Computed values

We ran r2SCAN+rVV10 on glassy titanium lead bismuth oxide (Ti$_{0.5}$Pb$_{0.35}$Bi$_{0.15}$O$_{1.575}$) (remark: a learned potential made the glass) and found that its density (d) is 6.562 g cm⁻³, its elastic modulus (E) is 57.7 GPa, its average cation CN is 5.38, its mean bond distance is 2.184 Å and its formation energy per atom is -2.48 eV per atom. When glassy bismuth zirconium tantalum oxide (Bi$_{0.5}$Zr$_{0.4}$Ta$_{0.1}$O$_{1.8}$) is calculated with r2SCAN+rVV10 (remark: a learned potential made the glass), the density (d) is 7.274 g cm⁻³, the elastic modulus (E) is 76.7 GPa, the average cation CN is 5.74, the mean bond distance is 2.189 Å and the formation energy per atom is -2.52 eV per atom.